DFT results

In2AlP2As (100) in Imm2 (8.3 Å thick layer) was studied in PBE, where its surface energy equals 0.60 J/m2. Within rigid-ion Morse (force field), Mg2Ge3O8 (100) in C2/m (4.9 Å thick layer) is found to have a surface energy of 0.95 J/m2. Within r2SCAN, the (111) surface of Mg3Sc in Pm-3m (7.8 Å film) (remark: doubtful: it includes the strain energy of another functional's geometry) is found to have a surface energy of 0.95 J/m2. Within r2SCAN, the (11-20) surface of In3AsSb2 in P-3m1 (8.2 Å film) (remark: doubtful: it includes the strain energy of another functional's geometry) is found to have a surface energy of 0.46 J/m2. SnO2 (0001) in P3_121 (10.4 Å thick layer) was studied in r2SCAN (remark: doubtful: it includes the strain energy of another functional's geometry), where its surface energy equals 0.70 J/m2. ordered Mg0.4Zn0.6Te (010) in R3m (8.7 Å thick layer) was studied in PBE+U (remark: doubtful: it includes the strain energy of another functional's geometry), where its surface energy equals 0.24 J/m2. Within PBE, C11b Hf2Cu (100) (4.7 Å thick layer) (remark: doubtful: it includes the strain energy of another functional's geometry) is found to have a surface energy of 2.05 J/m2. Within PBE, Ag3In (100) in C2/m (15.1 Å thick layer) is found to have a surface energy of 0.56 J/m2. The (010) surface of Pb3Sn2Se2Te3 in Imm2 (12.5 Å film) was studied in PBEsol, where its surface energy equals 0.19 J/m2. TiGeSi (110) in F222 (6.4 Å thick layer) was studied in PET-OMat-S (machine-learned potential), where its surface energy equals 1.47 J/m2. Within PBE, the (010) surface of orthorhombic PtSi in Pnma (7.3 Å film) is found to have a surface energy of 1.41 J/m2. ordered Sn0.5Ge0.5O2 (100) in I-4m2 (5.9 Å thick layer) was studied in CHGNet 0.3.0 (machine-learned potential), where its surface energy equals 0.54 J/m2. SnS2 (110) in I-42d (15.2 Å thick layer) was studied in PBE, where its surface energy equals 0.49 J/m2. NiAg (110) in Pm-3m (4.2 Å thick layer) was studied in EAM (force field), where its surface energy equals 1.07 J/m2. The (11-20) surface of GaBN2 in P3m1 (4.3 Å film) was studied in PBEsol, where its surface energy equals 1.20 J/m2. rock-salt InN (110) (8.2 Å thick layer) was studied in PBEsol, where its surface energy equals 1.71 J/m2. Within EAM (force field), NiAl6 (11-20) in R-3m (7.1 Å thick layer) is found to have a surface energy of 1.12 J/m2. The (010) surface of InGaAl2N4 in Cm (4.8 Å film) was studied in r2SCAN, where its surface energy equals 2.03 J/m2. In2SbBi (010) in P2_1/m (4.8 Å thick layer) was studied in PBEsol, where its surface energy equals 0.41 J/m2. Within SevenNet-0+D3(BJ) (machine-learned potential), B1 LiF (001) (17.6 Å thick layer) is found to have a surface energy of 0.59 J/m2. In the lab, LiF (Fm-3m) shows a surface energy of 0.34 J/m² (experimental). CdS (11-20) in P6_3/mmc (11.5 Å thick layer) was studied in PBEsol, where its surface energy equals 0.46 J/m2. L10 PdPt (110) (5.8 Å thick layer) was studied in EAM (force field), where its surface energy equals 1.99 J/m2. Within PET-OMat-S (machine-learned potential), CoAl (001) in C2/m (11.6 Å thick layer) is found to have a surface energy of 1.86 J/m2. Within PBE, L10 NiPt (110) in P4/mmm (11.5 Å thick layer) is found to have a surface energy of 2.03 J/m2. The (0001) surface of Re in P63/mmc (4.5 Å film) was studied in r2SCAN (remark: doubtful: it includes the strain energy of another functional's geometry), where its surface energy equals 2.71 J/m2. Within LDA, Co2B (101) in I4/mcm (7.9 Å thick layer) (remark: doubtful: it includes the strain energy of another functional's geometry) is found to have a surface energy of 3.39 J/m2. Within SCAN, the (11-20) surface of CsNaCl2 in R-3m (6.7 Å film) (remark: doubtful: it includes the strain energy of another functional's geometry) is found to have a surface energy of 0.21 J/m2. SrF2 (010) in Pnma (7.5 Å thick layer) was studied in PBE (remark: doubtful: it includes the strain energy of another functional's geometry), where its surface energy equals 0.50 J/m2. As measured, SrF2 (fluorite, Fm-3m) has a surface energy of 0.356 J/m² (controlled cleavage). B1 HfC (110) (9.7 Å thick layer) was studied in PBEsol (remark: doubtful: it includes the strain energy of another functional's geometry), where its surface energy equals 3.95 J/m2. When HfC (phase not stated) is measured, the mean surface energy is 2.13 J/m² (1723 K, multiphase equilibrium). Within r2SCAN, RhNiAs (001) in P4/nmm (12.2 Å thick layer) is found to have a surface energy of 1.60 J/m2. tetragonal LaC2 (110) in I4/mmm (14.0 Å thick layer) was studied in PBE, where its surface energy equals 0.54 J/m2. Within PBEsol, Zn2SiO4 (010) in Pbam (4.7 Å thick layer) is found to have a surface energy of 1.08 J/m2.